{"compound": "tetragonal intermetallic La10CuAu", "space_group": "I4/mmm", "method": "GGA-PBEsol", "aggregate compressional wave velocity V_P [km s⁻¹]": 2.767, "aggregate shear-wave velocity V_S [km s⁻¹]": 1.604, "elastic-constant Debye temperature T_D [K]": 169.7}
{"compound": "triclinic Mg2Cd2Zn2SeS5", "space_group": "P1", "method": "HSE", "aggregate compressional wave velocity V_P [km s⁻¹]": 4.905, "aggregate shear-wave velocity V_S [km s⁻¹]": 2.442, "elastic-constant Debye temperature T_D [K]": 286.2}
{"compound": "cubic Ba2SnBiO6 (barium tin bismuth oxide)", "space_group": "Fm-3m", "method": "MACE-MPA-0 (machine-learned potential)", "aggregate compressional wave velocity V_P [km s⁻¹]": 5.281, "aggregate shear-wave velocity V_S [km s⁻¹]": 3.030, "elastic-constant Debye temperature T_D [K]": 397.6}
{"compound": "TiNbGe", "space_group": "Ima2", "method": "GGA-PBEsol", "aggregate compressional wave velocity V_P [km s⁻¹]": 6.520, "aggregate shear-wave velocity V_S [km s⁻¹]": 3.833, "elastic-constant Debye temperature T_D [K]": 500.1}
{"compound": "Nb6RhAu", "space_group": "Pm-3", "method": "GGA-PBEsol", "aggregate compressional wave velocity V_P [km s⁻¹]": 5.580, "aggregate shear-wave velocity V_S [km s⁻¹]": 2.872, "elastic-constant Debye temperature T_D [K]": 372.8}
{"compound": "cubic intermetallic Pt7Pd", "space_group": "Fm-3m", "method": "GGA-PBEsol", "aggregate compressional wave velocity V_P [km s⁻¹]": 4.276, "aggregate shear-wave velocity V_S [km s⁻¹]": 1.862, "elastic-constant Debye temperature T_D [K]": 254.1}
{"compound": "monoclinic TiMo2NbC2 (titanium molybdenum niobium carbide)", "space_group": "Pm", "method": "GGA-PBEsol", "aggregate compressional wave velocity V_P [km s⁻¹]": 7.232, "aggregate shear-wave velocity V_S [km s⁻¹]": 4.011, "elastic-constant Debye temperature T_D [K]": 570.4}
{"compound": "cubic intermetallic Nb2FeMn", "space_group": "Fm-3m", "method": "HSE", "remark": "doubtful", "aggregate compressional wave velocity V_P [km s⁻¹]": 5.099, "aggregate shear-wave velocity V_S [km s⁻¹]": 2.723, "elastic-constant Debye temperature T_D [K]": 356.8}